Calculated properties

## Rb2NaTlCl6 (Fm-3m)
HSE06 results
theoretical band gap: 3.24 eV

## ZnNH (Pmn2_1)
G0W0 with the Wannier-Mott model (from r2SCAN) results
remark: with the binding by the Wannier-Mott model
theoretical optical gap by G0W0 and the Bethe-Salpeter equation: 2.11 eV

## Sr2MnFeO6 (Fm-3m)
r2SCAN+U results
magnetic moment: 0.75 μB/atom

## Gd6Ni2Sn (Immm)
r2SCAN results
volume: 26.3 Å³/atom

## HgTiO3 (R-3c)
r2SCAN results
volume: 11.4 Å³/atom

## PdPb2 (I4/mcm)
r2SCAN results
formation energy: -0.21 eV/atom

## Mn2VO6 (P42/mnm)
B3LYP results
volume: 9.5 Å³/atom

## GdPd2Pb (Fm-3m)
r2SCAN results
remark: the magnetic order is undecided
magnetic moment: 0.00 μB/atom

## Mn11SiO24 (Pmmm)
r2SCAN+U results
volume: 9.1 Å³/atom

## tetragonal Na3SbS4 (P-421c)
r2SCAN results
theoretical band gap: 2.43 eV

## BaMg2CdIn (I4mm)
r2SCAN results
magnetic moment: 0.00 μB/atom

## SrAgH3 (Pm-3m)
r2SCAN results
volume: 12.5 Å³/atom

## NbI3 (C2/m)
r2SCAN+rVV10 results
magnetic moment: 0.00 μB/atom

## CuCrHfSe4 (Imma)
r2SCAN results
magnetic moment: 0.00 μB/atom

## BaNiSn3 (I4mm)
r2SCAN results
formation energy: -0.49 eV/atom

## FeOF (P31m)
r2SCAN+U results
largest atomic moment: 3.89 μB
magnetisation: 0.60 T
lead of parallel spins over the best other order: -232 meV per magnetic atom
measured: FeOF (tetragonal, P42/mnm): ordered moment 4.8 μB (for Fe, neutron diffraction)